According to RPBE//r2SCAN+rVV10, the reaction Ga* + 3 F* + Hdmae(g) → Ga vacancy + GaF2(dmae)(g) + HF(g) (dmae = 2-dimethylaminoethoxide) at a top Ga atom (originally bonded to 3 F and 2 O) on fluorinated β-Ga2O3(010), with 11.6 F per nm² (1.37 nm² cell) (remark: r2SCAN+rVV10 missed its lab check on which materials etch; the surface is metastable, as it has a lower form) has an energy change of the overall reaction per etched atom of 1.57 eV.
At the rev-vdW-DF2//r2SCAN+rVV10 level, the etch reaction GaF3(s) + H(Me2amd)(g) → GaF2(Me2amd)(g) + HF(g) (Me2amd = N,N'-dimethylacetamidinate) of solid GaF₃ in R-3c (remark: only r2SCAN+rVV10 has a lab check's verdict) shows an energy change of the overall reaction per etched atom of 1.54 eV.
According to rev-vdW-DF2//r2SCAN+rVV10, the reaction Y* + 3 F* + 2 Hhfac(g) → Y vacancy + YF(hfac)2(g) + 2 HF(g) at a top Y atom (originally bonded to 8 F) on (010) facet of YF₃ (1.66 nm² supercell) (remark: r2SCAN+rVV10 missed its lab check on which materials etch) has an energy change of the overall reaction per etched atom of 4.39 eV.
At the HSE06-D3(BJ)//r2SCAN+rVV10 level, the reaction Al* + 3 F* + 2 Ga(NMe2)3(g) → Al vacancy + AlF(NMe2)2(g) + 2 GaF(NMe2)2(g) at a top Al atom (originally bonded to 3 O and 3 F) on (0001) surface of fluorinated α-Al₂O₃, 15.3 F atoms/nm² (1.37 nm² supercell) (remark: r2SCAN+rVV10 missed its lab check on which materials etch) shows an energy change of the overall reaction per etched atom of 5.12 eV.
According to r2SCAN+rVV10, the etch reaction LaF3(s) + Hacnac(g) → LaF2(acnac)(g) + HF(g) (acnac = 4-iminopent-2-en-2-olate) of bulk LaF3 in P-3c1 has an energy change of the overall reaction per etched atom of 4.58 eV.
At the RPBE//r2SCAN+rVV10 level, the reaction Al* + 3 F* + 2 HCOOH(g) → Al vacancy + AlF(HCOO)2(g) + 2 HF(g) at a top Al atom (originally bonded to 5 F) on α-AlF3(01-12) at its fivefold site (1.92 nm² cell) (remark: r2SCAN+rVV10 missed its lab check on which materials etch) shows an energy change of the overall reaction per etched atom of 3.35 eV.
According to RPBE//r2SCAN+rVV10, the etch reaction CuI(s) + TMEDA(g) → CuI(TMEDA)(g) (TMEDA = tetramethylethylenediamine) of bulk CuI in F-43m (remark: only r2SCAN+rVV10 has a lab check's verdict) has an energy change of the overall reaction per etched atom of -0.01 eV.
At the rev-vdW-DF2//r2SCAN+rVV10 level, the reaction Hf* + 4 F* + 2 pyridine(g) → Hf vacancy + HfF4(py)2(g) (py = pyridine) at a top Hf atom (originally bonded to 6 F) on (100) facet of HfF₄ (1.52 nm² supercell) (remark: not checked against measurements) shows an energy change of the overall reaction per etched atom of 0.69 eV.
At the RPBE//r2SCAN+rVV10 level, the reaction Zn* + 2 HCl(g) + TMEDA(g) → Zn vacancy holding 2 H + ZnCl2(TMEDA)(g) (TMEDA = tetramethylethylenediamine) at a top Zn atom (originally bonded to 3 O) on clean (101̄0) facet of wurtzite-structure ZnO (1.34 nm² supercell) (remark: not checked against measurements) shows an energy change of the overall reaction per etched atom of -2.63 eV.
According to ωB97M-V//r2SCAN+rVV10, the etch reaction ScF3(s) + CO(g) → ScF3(CO)(g) of bulk ScF3 in Pm-3m (remark: only r2SCAN+rVV10 has a lab check's verdict) has an energy change of the overall reaction per etched atom of 3.22 eV.
According to rev-vdW-DF2//r2SCAN+rVV10, the reaction Hf* + 4 F* + 4 Hacac(g) → Hf vacancy + Hf(acac)4(g) + 4 HF(g) at a top Hf atom (originally bonded to 5 F and 1 O) on a-HfO₂ surface, F surface density 6.7 nm⁻² (1.19 nm² supercell) (remark: r2SCAN+rVV10 missed its lab check on which materials etch; one patch of a glass that a learned potential made; the surface is metastable, as it has a lower form) has an energy change of the overall reaction per etched atom of 3.76 eV.
According to r2SCAN+rVV10, the etch reaction CoCl2(s) + 2 CH3CN(g) → CoCl2(CH3CN)2(g) of solid CoCl₂ in R-3m has an energy change of the overall reaction per etched atom of 0.33 eV.